Within r2SCAN on HSE06 geometries, an oxygen–aluminum divacancy (Vac_O–Vac_Al) in theta-Al2O3 (#12) (charge +2, spin 3/2, on the Al site with 4 O at a mean 1.77 Å and the O site with 3 Al at a mean 1.83 Å, about Cs symmetry, nucleus: Al with 6 O at 1.85 to 2.02 Å, 1.91 Å from the atom with the most spin, mean of 2 alike) (remark: the ground state is unsure) is found to have a ²⁷Al quadrupolar coupling constant of 3.23 MHz and a spin-up minus spin-down electron count in the atom's Voronoi cell of -0.007 electrons.
C incorporated on the Al sublattice in wurtzite AlN (#186) (charge +2, spin 1/2, about Cs symmetry, nucleus: Al with 4 N at 1.89 to 1.90 Å, 4.61 Å from the atom with the most spin, mean of 2 alike) was studied in r2SCAN on HSE06 geometries, where its ²⁷Al quadrupolar coupling constant equals 1.62 MHz and its spin-up minus spin-down electron count in the atom's Voronoi cell equals 0.004 electrons.